{"compound": "orthorhombic LaYSe3", "space_group": "Pnma", "method": "r²SCAN+rVV10", "electric field gradient V_zz at La [×10²¹ V/m²]": -7.43, "EFG asymmetry (La)": 0.21, "absolute value of the nuclear quadrupole coupling constant of lanthanum [MHz]": 37.0, "highest pure quadrupole resonance frequency of lanthanum [MHz]": 7.89, "electric field gradient V_zz at Y [×10²¹ V/m²]": -2.59, "EFG asymmetry (Y)": 0.82}